Computed values

Formula & Space group & Functional & Remark & Mean electron effective mass [electron masses] \\
\hline
NbTaLu$_{4}$K$_{2}$O$_{12}$ & Cm & r²SCAN & doubtful & 3.00 \\
SrS$_{2}$O$_{6}$ & R3 & r2SCAN+D3(BJ) & - & 0.92 \\
Mo2TeSe3 & C2/m & rVV10 & doubtful & 0.69 \\
Ba$_{4}$SbTe$_{2}$Cl & I4/mmm & GGA-PBEsol & doubtful & 0.36 \\
GaGdO$_{3}$ & C2/m & r²SCAN & - & 0.38 \\
CdPb$_{4}$S$_{5}$ & I4/m & HSE & - & 0.22 \\
Hg$_{2}$Mg$_{2}$S$_{3}$Se & P3m1 & GGA-PBEsol & doubtful: the gap is so narrow that the bands may be inverted & 0.07 \\
W$_{2}$TiO$_{8}$ & C2/m & rVV10 & - & 1.06 \\